Compound, System, Theory, Remark, "Infrared intensity (per cell, field normal to the surface) [km/mol]"
"Si (001) (2×1 phase, H-capped elsewhere)", "band of the antisymmetric Ge-H stretch of GeH3 bonded to Si (mixed with the antisymmetric Ge-H stretch of GeH3 bonded to Ge; 2 modes per cell) at the reacting site after the step Ge2H6(g) → GeH3* + GeH3* (at the two atoms of one dimer (bare Si and bare Ge)), supercell cross-section 2.4 nm²", r²SCAN+rVV10, not checked against measurements; the product may have lower forms, 1.5
low-cristobalite SiO₂(101) (single-silanol coverage: 4.9 nm⁻²), "band of the bend of CH bonded to two C and Hf (mixed with the C-C stretch of CH bonded to two C and Hf; the 4th highest in wavenumber of 6 such; 2 modes per cell) at the reacting site before the step O-Hf(C5H5)(NMe2)(OH)* + H2O → O-Hf(C5H5)(OH)2* + HNMe2 (earlier: HfCp(NMe2)3 binds at O-H and loses NMe2 as HNMe2, then H2O replaces the grafted group's NMe2 with OH, releasing HNMe2), supercell cross-section 1.6 nm²", r²SCAN+rVV10, not checked against measurements, 90
amorphous InGaZnO₄ with 6.9 OH/nm², "band of the rock of CH3 bonded to Al (the lower in wavenumber of 2 such; 2 modes per cell) at the reacting site after the step O-H* + AlMe3 → O-AlMe2* + CH4, supercell cross-section 1.2 nm²", rev-vdW-DF2, "not checked against measurements; one small patch, and a learned potential made the glass; the product may have lower forms", 5.2
β-Si₃N₄(0001) covered with NH₂ (6.0 nm⁻²) and NH (6.0 nm⁻²), "band of the skeletal bend at CH bonded to two C and Ru (mixed with the bend of CH bonded to two C and Ru; skeletal bend at Ru bonded to five C and N; the higher in wavenumber of 2 such; 2 modes per cell) at the reacting site after the step N-H* + RuCp2 → N-Ru(C5H5)* + CpH, supercell cross-section 1.5 nm²", r²SCAN+rVV10, not checked against measurements; the product may have lower forms, 0.3